Computed values

Within LAK ΔSCF on r2SCAN geometries, an In atom (with a share of the trapped electrons; neighbours O at 2.11, 2.18, 2.26 and 2.40 Å; nearest metal In at 3.18 Å; 1.63 Å from the defect) at an O vacancy (charge 0; the missing O was bonded to 2 In and 1 Ga; nearest metals In at 1.6 Å, In at 1.8 Å, In at 2.7 Å, Ga at 2.8 Å and Ga at 3.4 Å) in amorphous In-Ga-Zn-O (In:Ga:Zn = 2:1:1) (remark: not checked against measurements; a learned potential made the glass) is found to have a XPS chemical shift ΔEb of the In 3d level relative to its mean in the defect-free film of -0.26 eV.
the reaction RhO(EtCp)* → RhO* + (EtCp)* on Rh(211) was studied in harmonic transition-state theory on RPBE//rev-vdW-DF2 (remark: a bond is so stretched that an adsorbate may be little more than its pieces; the saddle has no imaginary mode on a rigid slab; the barrier may be far too high, as the path may not begin at the reactant's lowest pose), where its log10 of the forward rate constant in s⁻¹ at 200 °C equals 9.5, its log10 of the forward rate constant in s⁻¹ at 300 °C equals 10.0 and its log10 of the forward rate constant in s⁻¹ at 400 °C equals 10.4.
AlY2Ge3 (space group Pnma) (after r2SCAN structural relaxation, unit cell with b < a < c) was studied in HSE06 + Boltzmann transport with a constant relaxation time (remark: the same calculation in r2SCAN missed its lab check on Hall coefficients for a constant mean free path; a component's sign depends on the scattering that is assumed; so anisotropic that a polycrystal's value can lie far from the mean), where its ordinary RH (B ∥ a, B → 0, 295 K) equals -4.11 ×10⁻¹⁰ m³/C, its ordinary Hall coefficient for B ∥ b and ωcτ ≪ 1 at 295 K (RH < 0 for electrons) equals 0.109 ×10⁻¹⁰ m³/C, its ordinary Hall resistivity per unit field ρH/B at 295 K for weak B along c (negative for electron-like conduction) equals 6.48 ×10⁻¹⁰ m³/C and its orientationally averaged weak-field ordinary Hall coefficient at 295 K equals 0.827 ×10⁻¹⁰ m³/C.
Within LC-ωPBE + transition-state theory with a kT/h prefactor, near-interface oxygen vacancy in a-SiO2/a-InGaZnO4, structural model 2 (1.8 Å into the amorphous SiO2 from interface 1, total charge 0, reaction: Si-Si + a free H atom → Si• + H-Si, or a bridge of H) (remark: one path at one site in one model; may include a change elsewhere in the stack; not checked against measurements) is found to have a log10(k_reverse [s⁻¹]) at 125 °C, incl. ZPE of -18.3 and a log10(k_reverse [s⁻¹]) at 400 °C, incl. ZPE of -5.3.
TlHg (space group Pm-3m) (r2SCAN-relaxed structure) was studied in r2SCAN + Boltzmann transport with a constant mean free path (remark: this method missed its lab check), where its ordinary low-field Hall coefficient RH at 295 K (negative for electrons) equals -2.85 ×10⁻¹⁰ m³/C.
Within r2SCAN+rVV10, the reaction La-O + H2O → La-OH + H-O of one molecule with one La-O bond in LaAlO3 in non-crystalline form (one representative site: d(La–O) = 2.5 Å, attacked La neighbors 8 O, leaving O neighbors 1 Al + 3 La, ∠La–O–X = 92°, 98°, 104° from this bond) (remark: barely checked against measurements; a learned potential made the glass; other bonds change too; probably about 0.2 eV too low, to judge by coupled cluster on molecules; the search is unsure in glasses with a metal; the attacked bond doesn't fully break; a higher saddle may lie on the way) is found to have a relative TS energy ΔETS (w.r.t. the gas-phase reactant and guest-free glass) of 0.31 eV.
Within r2SCAN-D4/SMD//B3LYP-D4 with 12 explicit outer waters, the aqueous equilibrium [Sc(OH)2(H2O)4]⁺ ⇌ [Sc(OH)3(H2O)3] + H⁺ (remark: the same calculation in ωB97M-V/SMD missed its lab check; the method's mean absolute error on like measurements is 2.6 log units) is found to have a pKa (25 °C) of 6.1.
the gas-phase reaction NbF4(OMe) → NbF4 + OMe was studied in CCSD(T)//PBE0-D3(BJ) (remark: not checked against measurements), where its bond-breaking enthalpy at 298 K equals 384.7 kJ mol⁻¹.
Within transition-state theory on rev-vdW-DF2//r2SCAN+rVV10, W(CO)6 adsorbed on a full inhibitor layer of butanethiol (bound by BuSH → C4H9S* + ½ H2; 5.6 per nm²) on clean TiN(100) (1.78 nm² periodic slab, gas held at 10 Pa) (remark: not checked against measurements; its electronic state is in doubt; the reference layer relaxed to a lower form; with estimated vibrations) is found to have a log10 of the equilibrium fractional coverage by the intact molecule at 250 °C, ignoring reactions of -11.1.
The recoil ejection of Cl from the surface of HCl-modified H-Si(111) (originally one H on each top Si, 2.6 HCl/nm² added) (outermost Cl atom with 1 Cl-Si bond to the surface, recoil along the outward surface normal, 1.15 nm² cell, 0 K) was studied in HSE06 on r2SCAN geometries (remark: the same calculation in r2SCAN missed its lab check on differences between elements' cohesive energies), where its neutral Cl removal energy at frozen geometry equals 4.42 eV.
The reaction Ir(acac)3* → Ir(acac)3(g) at the added Ir atom (originally bonded to 3 Ir) on Ir(111) with an adatom (A = 1.59 nm² per surface cell) was studied in r2SCAN+rVV10 (remark: not checked against measurements; a state may be metastable), where its energy change on desorption of the etch product equals 3.91 eV.
a free pair of neutral nitrogen and sulfur atoms (lowest electronic state found, positive when S carries the partial positive charge) was studied in scalar-relativistic r2SCAN, where its μ(R = 0.1 Å) equals 3.79 D, its μ(R = 0.125 Å) equals 3.64 D, its μ(R = 0.15 Å) equals 3.53 D, its μ(R = 0.2 Å) equals -3.80 D, its μ(R = 0.25 Å) equals -3.99 D and its μ(R = 0.3 Å) equals -4.12 D.
wurtzite AlN in which Be replaces 8.33% of the cations and O replaces 8.33% of the anions (fully relaxed, single Al44Be4N44O4 SQS, single domain) was studied in r2SCAN+rVV10 (remark: this method missed its lab check), where its 33 component of the piezoelectric strain tensor d equals 5.2 pm/V, its 31 component of the piezoelectric strain tensor d equals -1.8 pm/V, its 15 component of the piezoelectric strain tensor d equals -2.0 pm/V and its thin-film piezoelectric coefficient d33,f along c, substrate-clamped equals 4.28 pm/V.
Within LAK on r2SCAN geometries, a Ga atom (neighbours O at 1.83, 1.90 and 1.90 Å; nearest metal Zn at 2.93 Å; 1.81 Å from the defect) with the most spin in its sphere at an O vacancy (charge +1; the missing O was bonded to 2 Ga and 1 Zn; nearest metals Ga at 1.8 Å, Zn at 2.2 Å, Ga at 2.3 Å, Zn at 3.1 Å and Ga at 3.1 Å) in amorphous In-Ga-Zn-O (In:Ga:Zn = 1:3:6) (remark: a learned potential made the glass; it may ionize in a larger cell; this form is never the stable one in HSE06) is found to have a s contribution to the local spin moment in the PAW sphere of 0.139 electrons, a p-projected spin density integrated over the atomic PAW sphere of 0.103 electrons and an atomic d spin population ρd within the PAW radius of 0.000 electrons.
Within HSE06 ΔSCF, an N atom (bonded to 3 Si at 1.75 to 1.79 Å; 2.9 Å from the defect's centre; 2.9 Å into the amorphous Si3N4 from the interface) at interstitial H (charge +1; 1.5 Å into the amorphous Si3N4 from the interface) in a stack of Si3N4 on (001) silicon (remark: atoms' shifts narrowly missed their lab check; one small model of the interface) is found to have a core-level shift (CLS) of N 1s from its mean binding energy inside the pristine (defect-free) amorphous Si3N4 of 0.85 eV.
Within r²SCAN, a complex of a substitutional O impurity at the N site and a substitutional Sn impurity at the Ga site in wurtzite GaN (space group P63mc) (net charge 0 e) (remark: such values missed their lab check) is found to have an initial-state N 1s core-level shift (CLS) in binding energy vs. pristine bulk, mean over 2 atoms 2.9 Å from the defect centre of -0.09 eV, an initial-state N 1s BE shift vs. pristine bulk (one atom at 3.0 Å from the defect center, lower-valued of 2 distinct environments there) of -0.23 eV, a N 1s BE shift vs. defect-free bulk in the initial-state approximation (single atom 3.0 Å from the defect centre, higher-valued of 2 environments at this distance) of 0.27 eV, an initial-state N 1s core-level shift (CLS) in binding energy vs. pristine bulk, mean over 2 atoms 3.2 Å from the defect centre of 0.17 eV, an initial-state N 1s core-level shift (CLS) in binding energy vs. pristine bulk, mean over 2 atoms 3.5 Å from the defect centre of -0.06 eV and an initial-state N 1s core-level shift (CLS) in binding energy vs. pristine bulk, mean over 2 atoms 3.7 Å from the defect centre of -0.23 eV.